We ran DFT-PBEsol on antisite disorder in tetragonal pentamolybdenum trisilicide [I4/mcm, tetragonal] (degree of long-range order η = 0.76, 1 for perfect order, 0 for a random alloy) and found that its theoretical density is 8.20 g/cm^3 and its relative volume difference from the pristine crystal with the same number of sites (uncertain by 0.5 percentage points or more) is 1.8 %.
We ran transition-state theory on rev-vdW-DF2//r2SCAN+rVV10 on the reaction MoCp2H2 → MoH(C5H5)2* + H* (MoCp2H2 = bis(cyclopentadienyl)dihydridomolybdenum) at a full inhibitor layer of bis(dimethylamino)dimethylsilane (bound by SiMe2(NMe2)2 → SiC6H17N2* + ½ H2; 2.0 per nm²), less one molecule per cell, on bare Mo(110) (1.54 nm² cell, gas at 10 Pa) (remark: not checked against measurements; with estimated vibrations) and found that its log10 of the site-normalized net reaction rate in s⁻¹ at 150 °C, with competing channels neglected is 4.2, its log10 of the site-normalized net reaction rate in s⁻¹ at 250 °C, with competing channels neglected is 4.2 and its log10 of the site-normalized net reaction rate in s⁻¹ at 350 °C, with competing channels neglected is 4.1.